Calculated properties

C4H3KO4 (Pbcm) by r2SCAN+rVV10 → DOS effective mass m_d* of the conduction band 7.7 m0, effective DOS N_c (T = 300 K) 5.4e+20 cm⁻³, CB1–CB2 separation 0.00 eV, valence-band hole effective mass 8.4 m0, hole DOS mass m_dh 8.7 m0, effective DOS N_v (T = 300 K) 6.5e+20 cm⁻³
RbBaAlF6 (P-31c) by DFT (r2SCAN) → DOS effective mass m_d* of the conduction band 0.58 m0, effective DOS N_c (T = 300 K) 1.1e+19 cm⁻³, CB1–CB2 separation 1.34 eV, valence-band hole effective mass 4.6 m0, hole DOS mass m_dh 7.7 m0, effective DOS N_v (T = 300 K) 5.4e+20 cm⁻³
Mg2PSe (R3m) by DFT (r2SCAN) → DOS effective mass m_d* of the conduction band 0.21 m0, effective DOS N_c (T = 300 K) 2.5e+18 cm⁻³, CB1–CB2 separation 0.78 eV, valence-band hole effective mass 1.1 m0, hole DOS mass m_dh 2.7 m0, effective DOS N_v (T = 300 K) 1.1e+20 cm⁻³
Na2SiH6 (Fm-3m) by DFT (r2SCAN) → DOS effective mass m_d* of the conduction band 0.40 m0, effective DOS N_c (T = 300 K) 6.3e+18 cm⁻³, CB1–CB2 separation 2.94 eV, valence-band hole effective mass 0.90 m0, hole DOS mass m_dh 2.2 m0, effective DOS N_v (T = 300 K) 8e+19 cm⁻³
ScIn3F6 (I4/m, No. 87) by DFT (r2SCAN) → DOS effective mass m_d* of the conduction band 0.76 m0, effective DOS N_c (T = 300 K) 1.7e+19 cm⁻³, CB1–CB2 separation 1.21 eV, valence-band hole effective mass 2.5 m0, hole DOS mass m_dh 2.7 m0, effective DOS N_v (T = 300 K) 1.1e+20 cm⁻³
SrPb2CrF8 (P-1, No. 2) by r2SCAN+U → DOS effective mass m_d* of the conduction band 0.65 m0, effective DOS N_c (T = 300 K) 1.3e+19 cm⁻³, energy separation to the next conduction band of the same spin 0.52 eV, opposite-spin CB edge relative to the overall CB minimum 0.04 eV, valence-band hole effective mass 9.3 m0, hole DOS mass m_dh 7.1 m0
Hg2P2O7·2H2O (P-1, No. 2) by DFT (r2SCAN) → DOS effective mass m_d* of the conduction band 0.51 m0, effective DOS N_c (T = 300 K) 9.2e+18 cm⁻³, CB1–CB2 separation 1.43 eV, valence-band hole effective mass 8.0 m0, hole DOS mass m_dh 11 m0, effective DOS N_v (T = 300 K) 9.1e+20 cm⁻³
NaTiF5 (C2/c, No. 15) by DFT (r2SCAN) → DOS effective mass m_d* of the conduction band 18 m0, effective DOS N_c (T = 300 K) 1.9e+21 cm⁻³, CB1–CB2 separation 0.10 eV, valence-band hole effective mass 10 m0, hole DOS mass m_dh 9.0 m0, effective DOS N_v (T = 300 K) 6.7e+20 cm⁻³
Pb3P4O13 (P-1, No. 2) by DFT (r2SCAN) → DOS effective mass m_d* of the conduction band 0.91 m0, effective DOS N_c (T = 300 K) 2.2e+19 cm⁻³, CB1–CB2 separation 0.34 eV, valence-band hole effective mass 4.4 m0, hole DOS mass m_dh 5.9 m0, effective DOS N_v (T = 300 K) 3.6e+20 cm⁻³
RbMnGaF6 (P312, No. 149) by r2SCAN+U → DOS effective mass m_d* of the conduction band 0.37 m0, effective DOS N_c (T = 300 K) 5.6e+18 cm⁻³, energy separation to the next conduction band of the same spin 3.55 eV, opposite-spin CB edge relative to the overall CB minimum 0.25 eV, valence-band hole effective mass 43 m0, hole DOS mass m_dh 23 m0
RbTl2Zn2F7 (I4/mmm, No. 139) by DFT (r2SCAN) → DOS effective mass m_d* of the conduction band 3.5 m0, effective DOS N_c (T = 300 K) 1.6e+20 cm⁻³, CB1–CB2 separation 0.00 eV, valence-band hole effective mass 2.0 m0, hole DOS mass m_dh 5.0 m0, effective DOS N_v (T = 300 K) 2.8e+20 cm⁻³
Mn3O4 (I41/amd, No. 141) by r2SCAN+U → DOS effective mass m_d* of the conduction band 2.5 m0, effective DOS N_c (T = 300 K) 9.8e+19 cm⁻³, energy separation to the next conduction band of the same spin 0.06 eV, valence-band hole effective mass 3.3 m0, hole DOS mass m_dh 7.4 m0, effective DOS N_v (T = 300 K) 5.1e+20 cm⁻³
Na2TlYCl6 (R-3, No. 148) by r2SCAN+rVV10 → DOS effective mass m_d* of the conduction band 2.9 m0, effective DOS N_c (T = 300 K) 1.2e+20 cm⁻³, CB1–CB2 separation 0.03 eV, valence-band hole effective mass 3.6 m0, hole DOS mass m_dh 5.7 m0, effective DOS N_v (T = 300 K) 3.4e+20 cm⁻³
TlZnCrF6 (P312, No. 149) by r2SCAN+U → DOS effective mass m_d* of the conduction band 2.4 m0, effective DOS N_c (T = 300 K) 9.1e+19 cm⁻³, energy separation to the next conduction band of the same spin 0.29 eV, opposite-spin CB edge relative to the overall CB minimum 0.93 eV, valence-band hole effective mass 3.7 m0, hole DOS mass m_dh 3.5 m0
C4H4BrKN2O3 (P21/c, No. 14) by r2SCAN+rVV10 → DOS effective mass m_d* of the conduction band 6.4 m0, effective DOS N_c (T = 300 K) 4.1e+20 cm⁻³, CB1–CB2 separation 0.00 eV, valence-band hole effective mass 28 m0, hole DOS mass m_dh 18 m0, effective DOS N_v (T = 300 K) 1.9e+21 cm⁻³
NaUI6 (C2, No. 5) by r2SCAN+U → DOS effective mass m_d* of the conduction band 8.2 m0, effective DOS N_c (T = 300 K) 5.9e+20 cm⁻³, energy separation to the next conduction band of the same spin 0.00 eV, valence-band hole effective mass 2.0 m0, hole DOS mass m_dh 2.5 m0, effective DOS N_v (T = 300 K) 1e+20 cm⁻³